First-principles data

Calculations on the hydrogen-hydrogen pair (H_i–H_i) in monoclinic zirconium dioxide (charge +1, spin 1/2, about C1 symmetry, nucleus: Zr with 7 O at 2.05 to 2.29 Å, 3.32 Å from the atom with the most spin) with DFT-HSE06 (remark: this charge is never the stable one) yield a net unpaired spin inside the atomic Voronoi polyhedron of 0.046 electrons, a site-projected net spin of s character (PAW sphere) of 0.003 electrons and a d-orbital spin population in the atom's PAW sphere of 0.031 electrons. With r²SCAN on HSE06 geometries, we obtain for the vacancy-fluorine pair (V_Si–F_C) in 4H-silicon carbide (4H polytype, charge +2, spin 3/2, on the hexagonal site of Si and the quasi-cubic site of C, about Cs symmetry, nucleus: C with 4 Si at 1.87 to 1.90 Å, 2.91 Å from the atom with the most spin, mean of 2 alike) (remark: a state with opposed spins is lower; not HSE06's ground state) a net unpaired spin inside the atomic Voronoi polyhedron of 0.047 electrons. With DFT-HSE06, we obtain for substitutional copper (Cu_Si) in silicon (charge 0, spin 1/2, about Cs symmetry, nucleus: Si with 4 Si at 2.35 to 2.36 Å, 3.86 Å from the atom with the most spin, mean of 2 alike) (remark: not the lowest state that a search found; not HSE06's ground state; may be spin-contaminated; sensitive to the k-mesh) a net unpaired spin inside the atomic Voronoi polyhedron of 0.030 electrons, a site-projected net spin of s character (PAW sphere) of 0.002 electrons, a site-projected net spin of p character (PAW sphere) of 0.013 electrons and a d-orbital spin population in the atom's PAW sphere of 0.001 electrons. With r²SCAN on HSE06 geometries, we obtain for an oxygen self-interstitial (O_i) in baddeleyite-type hafnia (charge -1, spin 1/2, about C1 symmetry, nucleus: Hf with 8 O at 2.05 to 2.37 Å, 2.35 Å from the atom with the most spin) (remark: this charge is never the stable one) a net unpaired spin inside the atomic Voronoi polyhedron of -0.005 electrons. With PBEsol on HSE06 geometries, we obtain for iron replacing silicon (Fe_Si) in alpha-quartz silica (P3221) (charge 0, spin 2, about C2 symmetry, nucleus: Fe with 4 O at 1.74 to 1.76 Å, part of the defect and with the most spin) a net unpaired spin inside the atomic Voronoi polyhedron of 3.115 electrons. With DD-PBE0 on HSE06 geometries, we obtain for a germanium vacancy (V_Ge) in zinc-blende SiGe (an ordered alloy, charge -2, spin 1, about D2d symmetry, nucleus: Si with 4 Ge at 2.40 to 2.41 Å, 4.19 Å from the atom with the most spin, mean of 8 alike) (remark: a lower, rearranged state exists; the state is in doubt) a net unpaired spin inside the atomic Voronoi polyhedron of 0.018 electrons. With DD-PBE0 on HSE06 geometries, we obtain for phosphorus replacing nitrogen (P_N) in beta-silicon nitride (P63/m) (charge -1, spin 1/2, on the N site with 3 Si at a mean 1.74 Å, about C1 symmetry, nucleus: P with 3 Si at 2.08 to 2.18 Å, part of the defect, 2.18 Å from the atom with the most spin) (remark: this charge is never the stable one) a net unpaired spin inside the atomic Voronoi polyhedron of 0.005 electrons. Calculations on a vacancy of Ge in diamond-cubic Ge (Fd-3m) (at the measured lattice, charge -2, spin 1, about C3v symmetry, nucleus: Ge with 4 Ge at 2.45 to 2.47 Å, 4.27 Å from the atom with the most spin, mean of 6 alike) with PBEsol on HSE06 geometries (remark: the ground state is unsure; probably depends on the cell's size; sensitive to the k-mesh) yield a net unpaired spin inside the atomic Voronoi polyhedron of 0.031 electrons. With DD-PBE0 on HSE06 geometries, we obtain for a vacancy of Y in cubic Y2O3 (Ia-3) (charge -2, spin 1/2, on the Y site with 6 O at a mean 2.28 Å, about C1 symmetry, nucleus: Y with 6 O at 2.24 to 2.30 Å, 4.37 Å from the atom with the most spin) (remark: this charge is never the stable one) a net unpaired spin inside the atomic Voronoi polyhedron of 0.001 electrons. With r²SCAN on HSE06 geometries, we obtain for substitutional aluminum (Al_C) in diamond (carbon) (charge 0, spin 1/2, about C3v symmetry, nucleus: C with 4 C at 1.53 to 1.54 Å, 3.72 Å from the atom with the most spin, mean of 3 alike) a net unpaired spin inside the atomic Voronoi polyhedron of 0.009 electrons.